Task: estimate the DD-r2SCAN result for a B substitutional on Hf in monoclinic hafnium dioxide (spin magnetic moments of 2 and 1 μB in charge states +1 and 0, respectively) (remark: it has rearranged away from the named sites; the same atoms are lower as another defect; such values missed their lab check).
Answer: effective vibrational energy ħΩ of the charge +1 state along the +1/0 configuration coordinate 26 meV, lattice relaxation energy in charge state 0, starting from the relaxed structure of charge state +1 1.40 eV, Huang–Rhys factor S for relaxation in charge state 0 from the geometry of charge state +1 42, effective vibrational energy ħΩ of the charge 0 state along the +1/0 configuration coordinate 29 meV and free-to-bound emission linewidth at 0 K (electron capture in charge state +1) 0.55 eV